r2SCAN predicts that Pb₂Sb₂Si₂O₉ (space group P2₁/c, monoclinic) has a magnetic moment of 0.00 μB/atom.

r2SCAN+rVV10 gives the (100) surface of Sc4SbTe3 (space group I4/mmm) a surface energy of 0.61 J/m2.

Boltzmann equation in PET-MAD, on a structure that the potential relaxed and DFT didn't gives Sr₂GeO₄ (space group P2₁/c, monoclinic) (temperature: 300) a share of the lattice thermal conductivity that is tunnelling between modes at 300 K by the Boltzmann equation in a learned potential of 23.00 %, a share of the heat-carrying phonons' scattering that is by four-phonon collisions at 300 K by the Boltzmann equation in a learned potential of 7.0 %, a free path beyond which half of the heat is carried at 300 K by the Boltzmann equation in a learned potential of 12.2 nm, a lattice thermal conductivity along a at 300 K by the Boltzmann equation in a learned potential of 1.92 W/(m K), a lattice thermal conductivity along b at 300 K by the Boltzmann equation in a learned potential of 2.56 W/(m K) and a lattice thermal conductivity along c at 300 K by the Boltzmann equation in a learned potential of 1.60 W/(m K).

Meep, on r2SCAN predicts that Ba₂SrOs₃Ir₃B₆ (space group F222, orthorhombic) has a wire-grid extinction ratio at 248 nm of 28.1 dB and a wire-grid transmittance at 248 nm of 44 %.

r2SCAN gives the TaNbGeSi₃ (101) surface (space group P4mm, tetragonal) a surface energy of 1.99 J/m2.

Meep, on PBEsol predicts that Th₄Ru₇As₆ (space group Im-3m, cubic) (gap: HSE06, wavelength: 365, period: 100, width: 30, height: 150) has a wire-grid extinction ratio at 365 nm of 38.4 dB and a wire-grid transmittance at 365 nm of 63 %.

r2SCAN predicts that the (103) surface of Hf3C2N (space group Immm) has a surface energy of 1.77 J/m2.

r2SCAN, for the best-conducting or the mean polarisation predicts that W5O14 (space group Cmmm) has an energy of the lowest plasmon for the best-conducting or the mean polarisation of 1.91 eV.

r2SCAN+rVV10 gives PbSn₉O₂₀ (space group P2/m, monoclinic) a shear modulus of 92 GPa and a Young's modulus of 240 GPa.

r2SCAN+rVV10 gives CdI2-type NiO₂ a shear modulus of 54 GPa and a Young's modulus of 134 GPa.

Boltzmann equation in r2SCAN predicts that Re₂SeS₃ (space group Imm2, orthorhombic) has a share of the lattice thermal conductivity that is tunnelling between modes at 300 K by the Boltzmann equation in r2SCAN of 0.00 %, a ratio of the lattice thermal conductivity in r2SCAN with dispersion forces at 300 K in the best direction to that in the worst of 1.1, a lattice thermal conductivity in its worst direction at 300 K by the Boltzmann equation in r2SCAN of 21.88 W/(m K), a mean width of the phonons, as a share of their frequency, in r2SCAN with dispersion forces at 300 K of 0.2 % and a mean lattice thermal conductivity at 300 K by the Boltzmann equation in r2SCAN of 22.88 W/(m K).

r2SCAN gives Hf₄BN₃ (space group Pm-3m, cubic) a shear modulus of 179 GPa and a Young's modulus of 433 GPa.

HSE06 predicts that BaLa₂Se₄ (space group I-42d, tetragonal) has a calculated least direct gap of 2.61 eV, a density of 6.09 g/cm³ and an energy above competing phases of 12 meV/atom.

r2SCAN with the gap of HSE06, with independent particles predicts that LaBiO₂Se (space group Cmcm, orthorhombic) has a film's extinction coefficient k at 633 nm of 0.00 and a film's refractive index n at 633 nm of 2.77.

r2SCAN predicts that pyrochlore-type In₂Si₂O₇ has a shear modulus of 109 GPa and a Young's modulus of 287 GPa.

r2SCAN predicts that the (201) surface of Zr2Mo2C3 (space group C2/m) has a surface energy of 2.30 J/m2.